First-principles data

amorphous Si3N4 with 4.3 NH2 and 4.3 NH per nm², etch step (*N)SiF3 + HF(g) + HF(g) → *NH + HF(g) + SiF4(g) (HF breaking the last Si-N back bond, with a second HF as the proton's relay; once the site has reacted with 2 HF), bonded neighbors of one Si in the initial state: F (1.58 Å), F (1.58 Å), F (1.58 Å), N (1.67 Å), lateral cell area 1.16 nm² | r²SCAN+rVV10 (remark: not checked against measurements; its edge-sharing tetrahedra may be unusually reactive; one patch of a glass that a learned potential made; one site of one small amorphous model; the surface is metastable, as it has a lower form) | net reaction energy including product desorption, relative to the separated reactants: -0.17 eV | E(adsorbed products) − E(separated reactants): -1.24 eV | energy to desorb both gaseous products: 1.07 eV